Crystal & Space group & Case & Functional & γ_surf [J/m^2] \\
\hline
(10-10) Bi6EuGe5Te15 surface & P31m & - & r²SCAN+rVV10 & 0.49 \\
iron monoaluminide (FeAl) & Imma & (112) facet & r2SCAN meta-GGA & 1.82 \\
(310) Be3Zn2MgS6 surface & Pna21 & - & r2SCAN meta-GGA & 0.53 \\
(001) Ce2SrO4 surface & Cmcm & - & r2SCAN meta-GGA & 0.89 \\